monoclinic Al2Te3 (aluminum telluride) (space group Cc), at a pressure of 1 GPa / r2SCAN meta-GGA / a-axis lattice constant: 7.246 angstrom / cell length b: 12.69 angstrom / c lattice constant: 7.221 angstrom / crystal density: 4.612 g/cm³ / mean NN distance: 2.589 angstrom / d_min(Al–first shell): 2.542 angstrom [experimental value: Al2Te3 (hexagonal) at ambient pressure: density = 4.5 g/cm³ (298 K)]
tetragonal Ru2Pt (space group I4/mmm) / r2SCAN meta-GGA / a-axis lattice constant: 2.702 angstrom / c lattice constant: 11.60 angstrom / crystal density: 15.58 g/cm³ / mean NN distance: 2.623 angstrom